Simulation summary

compound	symmetry	case	method	result
monoclinic O4 Sc1 Ta1	P2_1, monoclinic	applied [100]–[010] shear of +4.5%	rev-vdW-DF2	m_e* 2.12 mₑ
cubic Ni1 Pd1 Sc1 Zn1	F-43m, cubic	-	PBEsol	atomic volume 14.4 A^3/atom